Computed values

Task: estimate the RPBE//rev-vdW-DF2 result for Rh(CH₂CHCH₂)₃(ads) → Rh(CH₂CHCH₂)₂(CH₂CHCH)(ads) + H(ads) on the Rh(111) surface (remark: this method puts whole depositions too far uphill).
Answer: reaction energy (each species adsorbed separately) -1.37 eV

Q: What does RPBE//rev-vdW-DF2 give for the reaction Zr(N(CH3)2)2* + H* → Zr(N(CH3)2)* + HN(CH3)2* on Al-terminated D023-ZrAl3(110) (remark: this method puts whole depositions too far uphill)?
A: The reaction energy (each species adsorbed separately) is 0.11 eV.

Q: What does optB88-vdW//rev-vdW-DF2 give for the reaction HCOOH* → HCO* + OH* on Ir(111) precovered with 1.9 (Cp) per nm² (1.61 nm² cell) (remark: not checked against measurements; the layer has a lower arrangement that the search missed)?
A: The reaction energy (each species adsorbed separately) is -0.04 eV.